Q: What does HSE give for an aluminum substitutional on boron adjacent to a nitrogen antisite on the boron site in h-BN (at the measured lattice, charge +1, spin 1/2, about C1 symmetry, nucleus: B with 3 N at 1.43 to 1.47 Å, 2.48 Å from the atom with the most spin) (remark: in a test radical the isotropic part was over 25% off the all-electron value)?
A: The isotropic ¹¹B hyperfine coupling constant is -2.82 MHz and the b(¹¹B) (A∥ = a + 2b) is -0.71 MHz.